formula  symmetry  system  method  volume per atom [Å3/atom]
CoPdNi2Si8  Cm  at 3 GPa  DFT-r2SCAN  13
Cu4 Ga3 In1 O8  P-3m1, #164  -  SevenNet-l3i5 (machine-learned potential)  12